First-principles data

EtCp-covered Ru(0001) surface (2.5 ligands/nm²) with one H adatom added, surface cell area 1.59 nm² by r²SCAN+rVV10//rev-vdW-DF2 (remark: the same calculation in rev-vdW-DF2 missed its lab check on clean surfaces; the clean surface's cell may differ in width) -> ΔΔE_ads vs. clean surface (positive = weaker binding) 0.08 eV
a-SiO2 slab with 4.1 surface OH per nm², H2O adsorbed on a full inhibitor layer of benzotriazole (bound by benzotriazole + OH* → C6H4N3* + H2O; 2.1 per nm²), 1.45 nm² supercell by transition-state theory on HSE06-D3(BJ)//r²SCAN+rVV10 (remark: r2SCAN+rVV10 missed its lab check on layers' densities and losses; one patch of a glass that a learned potential made; the slab has a lower form) -> Arrhenius activation energy Ea,des for desorption of the intact molecule, T = 250 °C 0.53 eV, log10 of the rate constant for non-dissociative desorption in s⁻¹ at 150 °C 10.3, log10 of the rate constant for non-dissociative desorption in s⁻¹ at 250 °C 11.5, log10 of the rate constant for non-dissociative desorption in s⁻¹ at 350 °C 12.3, log10 of the rate constant for non-dissociative desorption in s⁻¹ at 450 °C 12.9
CoCl2(10-14) with one added CoCl2 unit, added Co atom (originally bonded to 4 Cl) carrying 2 py (py = pyridine), 1.49 nm² cell by r²SCAN+rVV10 -> net Bader charge on the Co atom 1.23 e, sum of the Bader charges of the ligands 0.19 e, displacement of the Co atom toward the vacuum 1.19 angstrom, minimum bond length of the Co atom to the surface 2.25 angstrom, remaining surface coordination of the Co atom, ligands excluded 2
amorphous Al2O3 with 7.2 OH per nm², reaction O-H* + MoO2Cl2 → O-MoO2Cl* + HCl at a full inhibitor layer of methanethiol (bound by MeSH + OH* → CH3S* + H2O; 4.5 per nm²), less one molecule per cell,, 1.11 nm² cell by rev-vdW-DF2//r²SCAN+rVV10 (remark: not checked against measurements; one patch of a glass that a learned potential made; the slab has a lower form) -> reaction energy with the products still adsorbed, referenced to the separated reactants -0.67 eV
shorted thin-film capacitor of wurtzite-structured AlN(0001) with V-terminated VN(111) as top and bottom electrodes, 8 cation layers thick, rock-salt VN strained to match the film, abrupt interfaces, single domain by spin-polarized r²SCAN+rVV10 on geometries relaxed without spin (remark: the same calculation in HSE06 missed its lab check; the electrode is strained by up to 5.6%; an electrode reconstructed) -> Schottky barrier for electrons ΦBn (P away from the contact) 1.58 eV, EC − EF at the interface that the polarisation points towards 3.06 eV, φBp at the interface where P points from the electrode into the film 3.39 eV, Schottky barrier for holes ΦBp (P toward the contact) 1.91 eV
3C-SiC:N (F-43m, 1.56% of C sites, [N] = 7.6×10²⁰ cm⁻³), periodically doped with neutral impurities, r2SCAN cell parameters from before doping, excluding SOC by DFT (r2SCAN) (remark: not checked against measurements) -> VBM shift upon doping, with host-core alignment -0.029 eV, band-unfolding weight of the VBM state 97 %, fraction of the valence band edge state on nitrogen 0.4 %, CBM shift upon doping, with host-core alignment -0.042 eV, spectral weight retained by the conduction band edge 99 %, fraction of the conduction band edge state on nitrogen 0.9 %
amorphous InGaZnO4 (cooled at 3 K/ps), In atom (bonded to 5 O; 3.21 Å from the defect) at interstitial H (charge -1; as H on metal; nearest metals In at 1.9 Å, Zn at 1.9 Å, Zn at 2.5 Å, In at 3.2 Å and In at 3.3 Å) by HSE06 on r²SCAN geometries (remark: such values missed their lab check, which had only other elements; a learned potential made the glass; usually not the lowest form at this charge; includes a lasting rearrangement of the glass) -> ¹¹⁵In NQCC (C_Q) 369 MHz
(110) twin boundary in m-HfO2 by hybrid DFT (HSE06) (remark: not checked against measurements; a lower structure may exist) -> specific grain boundary energy 0.519 J/m^2
amorphous InGaO_x (In/Ga = 3/1), In atom (bonded to 6 O; 3.91 Å from the defect) at an O vacancy holding two H (charge +2; as one H on metal and a hydroxyl; the missing O was bonded to 1 In and 2 Ga; nearest metals Ga at 1.7 Å, Ga at 2.2 Å, In at 2.4 Å, In at 3.2 Å and Ga at 3.4 Å) by DFT (r2SCAN) (remark: such values missed their lab check, which had only other elements; a learned potential made the glass; includes a lasting rearrangement of the glass) -> ¹¹⁵In NQCC (C_Q) -175 MHz, EFG asymmetry parameter η 0.75
amorphous In-Ga-Zn-O (In:Ga:Zn = 1:3:6), O atom (bonded to 1 Ga and 2 Zn; 2.80 Å from the defect) at an O vacancy holding two H (charge 0; as two H on metals; the missing O was bonded to 1 Ga and 3 Zn; nearest metals Ga at 1.9 Å, Zn at 2.0 Å, Zn at 2.0 Å, Zn at 2.3 Å and Ga at 3.4 Å) by DFT (r2SCAN) (remark: not checked against measurements; a learned potential made the glass; with the core hole its sign may differ) -> O 1s BE shift (initial state only) vs. mean O BE of the defect-free film -0.66 eV, ΔEB(O 1s, initial state) with respect to the same site in the defect-free cell 0.06 eV
monoclinic O2Zr [No. 14], Cl_O defect, charge state +2, total spin 1/2, O site with CN = 3 (avg. O–Zr 2.09 Å), point group ≈ C1 by PBEsol on HSE06 geometries (remark: this charge is never the stable one) -> total spin population on the Cl atoms 0.18 electrons, total spin population on the O atoms 0.84 electrons, total spin population on the Zr atoms -0.02 electrons
thermal ALD of Ir on Ir(211) using Ir(CH2CHCH2)3 and O2, doses: 10 Pa for 2 s then 100 Pa for 10 s, with 5 s purges by a mean-field microkinetic model on optB88-vdW//rev-vdW-DF2 (worse than guessing on published processes) (remark: this model missed its lab check; every site acts as a step edge in the model; the precursor already loosens a ligand as it lands; the model has no sink for the precursor's carbon, so any that stays limits growth; near this end, growth that counts as self-limited may still rise with the dose) -> ALD window start temperature (temperature scan 50 to 400 °C) 300 °C